## Cl6 Pa1 Rb1 in R-3m
r2SCAN+rVV10 results
hole mass (in the ab plane): 1.3 m_e
hole mass (along c): 3.2 m_e

## Rb3HSe2O8 in C2/c
r²SCAN results
hole mass (at 2° from c): 5.9 m_e
hole mass (along b): 7.1 m_e

## Ca3 Hf1 Na2 O6 in C2/m
r²SCAN results
hole mass (at 12° from c): 1.6 m_e
hole mass (at 12° from the normal to the bc plane): 2.3 m_e
hole mass (along b): 3.0 m_e

## B2 C8 Cu1 N8 in C2/m
r2SCAN+rVV10 results
hole mass (along a): 27 m_e

## C₆H₄ClNO₃ in P2₁/c
r2SCAN+rVV10 results
hole mass (along [10−1]): 1.9 m_e
hole mass (at 21° from the normal to the bc plane): 4.5 m_e
hole mass (along b): 15 m_e

## As1 Au1 Se1 in Pca2₁
r2SCAN+rVV10 results
hole mass (along a): 0.34 m_e
hole mass (along c): 0.53 m_e
hole mass (along b): 0.70 m_e

## Ag2 Cu2 O3 in I4₁/amd
r²SCAN results
hole mass (in the ab plane): 3.0 m_e
hole mass (along c): 1.9 m_e

## Sr4RhTaO8 in Cmmm
r²SCAN results
hole mass (along a): 1.4 m_e
hole mass (along c): 1.4 m_e
hole mass (along b): 17 m_e

## F5 Ni1 Sc1 in C2/c
r2SCAN+U results
hole mass (at 15° from a): 14 m_e
hole mass (at 15° from the normal to the ab plane): 31 m_e
hole mass (along b): 33 m_e

## C₄H₄BaO₆ in P2₁2₁2₁
r2SCAN+rVV10 results
hole mass (along a): 7.0 m_e
hole mass (along b): 7.7 m_e
hole mass (along c): 24 m_e

## β-Sb₂O₃
r²SCAN results
hole mass (along b): 0.94 m_e
hole mass (along a): 1.4 m_e
hole mass (along c): 1.6 m_e

## Cl5 Na1 Rb1 Sc1 in C2/c
r2SCAN+rVV10 results
hole mass (along b): 3.4 m_e
hole mass (at 10° from a): 4.2 m_e
hole mass (at 10° from the normal to the ab plane): 24 m_e

## Cu10 S13 Sb4 Zn2 in I-42m
r²SCAN results
hole mass (in the ab plane): 1.8 m_e
hole mass (along c): 3.2 m_e

## C₄H₂₀B₂₀Te₄ in P-1
r2SCAN+rVV10 results
hole mass (at 21° from [1−11]): 2.4 m_e
hole mass (at 19° from [1−1−1]): 4.2 m_e
hole mass (at 13° from [11−1]): 10 m_e

## Na2 P1 S1 Se2 in C2/m
r2SCAN+rVV10 results
hole mass (along b): 0.77 m_e
hole mass (at 4° from [101]): 1.4 m_e
hole mass (at 3° from [10−1]): 6.5 m_e

## Cl6 In1 Li1 Np1 in P-31c
r2SCAN+rVV10 results
hole mass (in the ab plane): 1.8 m_e
hole mass (along c): 0.92 m_e

## O6 Sr1 V2 in C222
r²SCAN results
hole mass (along a): 3.8 m_e
hole mass (along c): 11 m_e
hole mass (along b): 12 m_e

## MgFeGe2O6 in C2/c
r2SCAN+U results
hole mass (along c): 4.0 m_e

## Ir1 O8 S2 Tl1 in P-3
r²SCAN results
hole mass (in the ab plane): 25 m_e

## F6 Mg1 Rb1 Ti1 in Imma
r2SCAN+U results
hole mass (along b): 14 m_e

## C₈H₁₂Br₄ in P2₁/c
r2SCAN+rVV10 results
hole mass (at 13° from the normal to the ab plane): 1.6 m_e
hole mass (along b): 4.5 m_e
hole mass (at 13° from a): 7.3 m_e

## In2 Na1 Pa1 Se4 in P2/m
r2SCAN+rVV10 results
hole mass (at 6° from the normal to the ab plane): 0.35 m_e
hole mass (along b): 1.4 m_e
hole mass (at 6° from a): 3.9 m_e

## Ga1 S3 Sb1 in Pnma
r2SCAN+rVV10 results
hole mass (along b): 0.54 m_e
hole mass (along a): 2.4 m_e
hole mass (along c): 7.6 m_e

## B2 Ge1 Hf1 O6 in R-3
r²SCAN results
hole mass (in the ab plane): 1.6 m_e
hole mass (along c): 2.0 m_e